Simulation summary

| Crystal | System | Theory | Remark | Core-level Al 2p3/2 binding-energy shift (relative to the substrate's own line) [eV] | Initial-state part of the Al 2p3/2 shift (relative to the substrate's own line) [eV] | Final-state (screening) part of the Al 2p3/2 shift (relative to the substrate's own line) [eV] |
|---|---|---|---|---|---|---|
| amorphous Al2O3 with 7.2 OH per nm² | surface Al atom (bonded to 4 O, and to C of the adsorbate; 1.5 Å below the adsorbate-free surface's top heavy atom) beside reacted AlMe3 (split into C2H6Al (on O) and CH3 (on Al)), coverage 0.90 per nm² | r2SCAN ΔSCF on r2SCAN+rVV10 geometries | its lab check passed, but had no case like this; one small patch, and a learned potential made the glass; the surface is metastable, as it has a lower form; other products may be lower | -0.26 | -0.29 | 0.03 |